Simulation summary

Crystal, System, Method, Remark, Energy relative to the polar orthorhombic Pca2_1 phase [meV per formula unit]
antipolar orthorhombic (Pbca) ZrO2 with Ba on 3.12% of the cation sites and W on 3.12% of the cation sites, "stress-free, one quasi-random Zr30BaWO64 cell", HSE06 on r2SCAN+rVV10 geometries, not checked against measurements, -8.2
"selenium-substituted monoclinic ZrO2, space group P21/c, with Se on 3.12% of anion sites", "stress-free, Zr32O62Se2 cell", r2SCAN+rVV10, not checked against measurements, -46.7
antipolar Pbca Hf0.5Zr0.5O2 co-doped with 3.12% Al and 3.12% Sc on the cation sublattice and charge-compensated by 1.56% vacancies on the O sublattice, "stress-free, one quasi-random Hf15Zr15AlScO63 cell", r2SCAN, not checked against measurements, -7.6
"orthorhombic antipolar Hf0.5Zr0.5O2 (space group No. 61, Pbca) containing magnesium on 6.25% and niobium on 12.5% of its cation sites", "stress-free, one quasi-random Hf13Zr13Nb4Mg2O64 cell", r2SCAN, not checked against measurements, -6.7
non-polar orthorhombic (Pbcn) Hf0.5Zr0.5O2 with Se on 6.25% of the anion sites, "stress-free, one quasi-random Hf16Zr16O60Se4 cell", r2SCAN+rVV10, not checked against measurements, 5.4
"Pbcn-phase HfO2 with Mg and Mo substituting 6.25% and 6.25% of the cations, respectively", "stress-free, one quasi-random Hf28Mg2Mo2O64 cell", LDA, not checked against measurements, 95.4
"orthorhombic antipolar HfO2 (space group No. 61, Pbca) containing silicon on 6.25% and tin on 6.25% of its cation sites", "stress-free, one quasi-random Hf28Si2Sn2O64 cell", LDA, not checked against measurements; the polar phase is strongly distorted, 10.4
"Si-doped m-Hf0.5Zr0.5O2 (space group P21/c), 3.12 cat.% Si, with uncompensated O vacancies at 3.12% of O sites", "stress-free, one quasi-random Zr16Hf15SiO62 cell", LDA, not checked against measurements, -23.3
"Gd,F-codoped t-HfO2 (P42/nmc) with 12.5% Gd on the cation sublattice and 6.25% F on the anion sublattice", "stress-free, one quasi-random Hf28Gd4O60F4 cell", r2SCAN+rVV10, "this method missed its lab check; the tetragonal cell is distorted, and is tetragonal only on average", 31.7
"Pbcn-phase HfO2 with Y and V substituting 6.25% and 6.25% of the cations, respectively", "stress-free, one quasi-random Hf28Y2V2O64 cell", r2SCAN+rVV10, not checked against measurements, 35.9
P21/c monoclinic phase of Hf0.5Zr0.5O2 with Zn dopants on 6.25% of cation sites and W co-dopants on 6.25%, "stress-free, one quasi-random Hf14Zr14Zn2W2O64 cell", HSE06 on r2SCAN+rVV10 geometries, not checked against measurements, -59.3
"Pbcn-phase Hf0.5Zr0.5O2 with Sr and Nb substituting 6.25% and 12.5% of the cations, respectively", "stress-free, one quasi-random Hf13Zr13Nb4Sr2O64 cell", PBEsol, not checked against measurements, 43.2